Formula  Symmetry  System  Theory  Remark  Result
Mg  R-3m  (0001) surface, 5.2 Å film  GGA-PBEsol  doubtful  near-Fermi-level density of states (DOS, window half-width ≈ 0.2 eV) 0.568 states/eV per atom
TaWMo(010) surface  Cmmm, No. 65  6.8 Å film  GGA-PBE  -  near-Fermi-level density of states (DOS, window half-width ≈ 0.2 eV) 1.097 states/eV per atom
FeNiB2  Amm2, No. 38  -  GGA-PBEsol  -  near-Fermi-level density of states (DOS, window half-width ≈ 0.2 eV) 0.457 states/eV per atom; mean Fermi speed 3.018 10⁵ m/s; spin polarization around the Fermi energy 5.54 %; maximum local spin moment 0.940 μ_B
Cu(111) surface  Fm-3m, No. 225  10.5 Å film  DFT-LDA  -  near-Fermi-level density of states (DOS, window half-width ≈ 0.2 eV) 0.305 states/eV per atom